Simulation summary

Q: What does HSE06 give for monoclinic K2Pu3O6 (C2/m)?
A: The calculated direct band gap is 0.20 eV.

Q: What does r2SCAN+rVV10 give for orthorhombic GeSe?
A: The C11 is 48.4 GPa, the C12 is 9.9 GPa, the C13 is 8.7 GPa, the C22 is 92.4 GPa, the C23 is 36.9 GPa and the C33 is 38.4 GPa.

Task: estimate the r2SCAN result for orthorhombic Mg6Rh5Zn (Immm).
Answer: shear modulus μ 56.2 GPa, Young's modulus of elasticity 145 GPa, Poisson's ratio (μ) 0.29, crystallographic density Dx 6.71 g cm⁻³, B 116 GPa and universal elastic anisotropy index 0.83

Task: estimate the r2SCAN+rVV10 result for C6H5AgN2O2S (P21/c).
Answer: zz component of the Ag electric-field-gradient tensor in its principal axis system 15.1 ×10²¹ V/m², asymmetry parameter η of the Ag EFG tensor 0.43, zz component of the S electric-field-gradient tensor in its principal axis system -18.2 ×10²¹ V/m², asymmetry parameter η of the S EFG tensor 0.90, magnitude of CQ(S) 30.5 MHz and highest pure quadrupole resonance frequency of sulfur 17.2 MHz

Task: estimate the HSE06 result for Ge3MoF9 (Cc).
Answer: calculated energy gap 4.2 eV

Task: estimate the r2SCAN+rVV10 result for monoclinic C6H6BrN5 (P2_1).
Answer: VB1–VB2 splitting 0.00 eV

Q: What does r2SCAN give for monoclinic Ba3In8Al3 (C2/m)?
A: The L* is 84, the color coordinate a* is 1, the color parameter b* is -2 and the CIELAB chroma C* is 2.

Task: estimate the HSE06 result for orthorhombic LaCmZr2O7 (Imma).
Answer: calculated energy gap 4.7 eV

Q: What does r2SCAN give for orthorhombic Pd5PtGa2 (Pbam)?
A: The DOS at EF with SOC is 0.79 per eV per atom.

Task: estimate the r2SCAN+rVV10 result for rhombohedral Ca2IrGa (R3m).
Answer: reflectance trough wavelength 650 nm and reflectance at the dip minimum 41 %

Task: estimate the r2SCAN+rVV10 result for monoclinic MnPtSe4 (P2/m).
Answer: C11 18.1 GPa, C12 23.8 GPa, C13 22.9 GPa, C22 135 GPa, C23 36.1 GPa and C33 128 GPa

Task: estimate the r2SCAN result for monoclinic Na2MnVSe4 (P2/m).
Answer: spontaneous magnetization 0.41 T and spin polarisation at the Fermi level 100 %